Calculated properties

Crystal	Space group	Functional	Formation energy per atom [eV/atom]
CoAsP	P21/c	DFT-r2SCAN	-0.43
Mn<sub>4</sub>FeCo<sub>3</sub>Al<sub>4</sub>	I4mm, tetragonal	N12	-0.38
Ge<sub>5</sub>S<sub>6</sub>	C2/m, monoclinic	PET-OMat-S (machine-learned potential)	-0.20
Mg<sub>2</sub>SbAs<sub>3</sub>	Cmc2<sub>1</sub>, orthorhombic	DFT-r2SCAN	-0.35